First-principles data

formula & space group & system & method & remark & E_form [eV] \\
\hline
Sc3As2Te & P63/mmc & neutral As vacancy, 48-atom cell, from the pure elements & r2SCAN & - & 4.29 \\
Nb3Ni5Sb5 & C2 & neutral Ni antisite on the Nb site (NiNb) (site 2 of 2), 26-atom cell, from the pure elements & PBEsol & doubtful & 2.35 \\
MgZn3SeTe3 & Cm & neutral Se antisite on the Te site (SeTe) (next to 2 Mg and 2 Zn), 32-atom cell, from the pure elements & HSE06 & doubtful: it includes the strain energy of another functional's geometry & -0.76 \\
RbGeVCl6 & P312 & neutral He interstitial, 27-atom cell, from the pure elements & LDA & doubtful: it includes the strain energy of another functional's geometry & -0.02 \\
Pb7Se4Te3 & Cm & neutral Se antisite on the Pb site (SePb) (site 2 of 7), 42-atom cell, from the pure elements & HSE06 & - & 2.50 \\
HfZr4C5 & C2/m & neutral O interstitial (O(i)), 30-atom cell, from the pure elements & r2SCAN+rVV10 & - & 0.40 \\
BaBAsO5 & P3121 & neutral B interstitial, 24-atom cell, from the pure elements & WC & doubtful: it includes the strain energy of another functional's geometry & -0.98 \\
Nb2VPd9 & P4/mmm & neutral vanadium antisite on the Nb site, 24-atom cell, from the pure elements & MACE-MPA-0 (machine-learned potential) & - & 0.00 \\
Cd4STe3 & P-4m2 & neutral Cd vacancy (VCd) (next to 2 S and 2 Te), 32-atom cell, from the pure elements & PBEsol & - & 2.72 \\
RhCo6Ni2Al3 & Fmmm & neutral N interstitial, 36-atom cell, from the pure elements & r2SCAN+rVV10 & doubtful: it includes the strain energy of another functional's geometry & 0.12 \\
Ca2PtZn3Ga4 & P-4m2 & neutral Ga antisite on the Ca site (GaCa), 30-atom cell, from the pure elements & r2SCAN & - & 2.77 \\
SnGe2Si3N8 & R-3m & neutral Ge antisite on the Si site (GeSi), 28-atom cell, from the pure elements & r2SCAN & - & 2.56 \\
Sn2Ge2S3Se5 & P3m1 & neutral S antisite on the Sn site (SSn) (next to 3 S and 3 Se), 36-atom cell, from the pure elements & HSE06+D3(BJ) & doubtful: it includes the strain energy of another functional's geometry & 2.79 \\
Ge7S3Se2Te2 & Cm & neutral Se antisite on the Te site (SeTe) (site 2 of 2), 42-atom cell, from the pure elements & r2SCAN & doubtful: it includes the strain energy of another functional's geometry & -0.55 \\
Ga8PAs4Sb3 & Cm & neutral Sb vacancy (VSb) (site 3 of 3), 32-atom cell, from the pure elements & PBEsol & - & 2.35 \\
Ti3Te & Pm-3n & neutral Te-on-Ti antisite, 32-atom cell, Ti-rich & MACE-MPA-0 (machine-learned potential) & - & 1.71 \\
Sr2Pd4Zn5 & Fmmm & neutral Zn vacancy (VZn) (site 3 of 3), 33-atom cell, from the pure elements & PET-OMAD-S (machine-learned potential) & - & 1.34 \\
Sn12GeSiO16 & P3m1 & neutral Sn vacancy (VSn) (site 3 of 4), 30-atom cell, from the pure elements & SevenNet-l3i5 (machine-learned potential) & - & 2.70 \\
Sc14HfTi & Amm2 & neutral Ti self-interstitial (Ti(i)), 32-atom cell, from the pure elements & WC & doubtful: it includes the strain energy of another functional's geometry & 0.78 \\
Sc2CoNiGa10 & P4/mmm & neutral C interstitial (C(i)), 28-atom cell, from the pure elements & TM & doubtful: it includes the strain energy of another functional's geometry & 1.98 \\
KAgSe & P4/nmm & neutral K vacancy (VK), 24-atom cell, from the pure elements & SevenNet-l3i5+D3(BJ) (machine-learned potential) & - & 2.31 \\
Sr2PdZn & R3m & neutral Pd-on-Zn antisite, 28-atom cell, from the pure elements & PET-MAD-S 1.6 (machine-learned potential) & - & -0.36 \\
AgMnBr3 & C2/m & neutral Br vacancy (VBr) (site 2 of 2), 30-atom cell, from the pure elements & PBEsol & - & 2.93 \\
Y3In3Ga2N8 & Pm & neutral In vacancy (site 3 of 3), 32-atom cell, from the pure elements & SevenNet-0+D3(BJ) (machine-learned potential) & - & 5.61 \\
NbVC & C2/m & neutral C vacancy (Vac(C)) (next to 4 Nb and 2 V), 36-atom cell, from the pure elements & HSE06 & doubtful: it includes the strain energy of another functional's geometry & 3.02 \\
HfZr2Ti3N6 & P2/m & neutral Ti vacancy (VTi) (site 2 of 2), 24-atom cell, from the pure elements & PBEsol & - & 2.76 \\
CrNi9Cu2 & P4/mmm & neutral Cu antisite on the Ni site (CuNi) (site 1 of 4), 48-atom cell, from the pure elements & r2SCAN & - & 0.28 \\
SnZr2MoS8 & C2/m & neutral Zr vacancy (VZr), 24-atom cell, from the pure elements & mBEEF & doubtful: it includes the strain energy of another functional's geometry & 7.07 \\
Ni5Ga2Si & I4/mmm & neutral Si antisite on the Ni site (SiNi) (next to 8 Ni and 4 Si), 32-atom cell, from the pure elements & r2SCAN & - & -0.24 \\
Ti3Nb2Al2C3 & R-3m & neutral N interstitial, 40-atom cell, from the pure elements & r2SCAN+D3(BJ) & - & -0.54 \\
Sc4Ru3Ga & R-3m & neutral Ru antisite on the Sc site (RuSc) (next to 1 Ga, 7 Ru and 6 Sc), 32-atom cell, from the pure elements & r2SCAN & - & 2.27 \\
Zr4InGe & P4/mcc & neutral Zr vacancy (VZr), 24-atom cell, from the pure elements & r2SCAN & - & 3.34 \\